Formula  Case  Method  Remark  Log10 of the reaction probability per collision from the gas (300 °C, if the layer doesn't block it)
CH3CH(CH3)OH(ads) → CH3CH(CH3)O(ads) + H(ads) on Ru(0001) with 0.6 nm⁻² of preadsorbed para-cymene  1.59 nm² cell, cymene: p-cymene  harmonic transition-state theory on RPBE//rev-vdW-DF2  any barrier to entering the layer is left out; may be too fast, as any rise to the separated fragments isn't counted  -10.3
elementary step CH3OH* → CH2OH* + H* on CH2CHCH2-covered Rh(211) with 2.8 preadsorbed CH2CHCH2 per nm²  1.07 nm² surface supercell  harmonic transition-state theory on optB88-vdW//rev-vdW-DF2  the same calculation in rev-vdW-DF2 missed its lab check on clean surfaces' barriers; any barrier to entering the layer is left out  -4.6
the reaction CH3CH(CH3)OH* → CH3C(CH3)OH* + H* on Mo(110) precovered with 2.3 (Cp) per nm²  1.75 nm² cell  harmonic transition-state theory on rev-vdW-DF2  this method missed its lab check on clean surfaces' barriers; any barrier to entering the layer is left out; may be too fast, as any rise to the separated fragments isn't counted  -5.0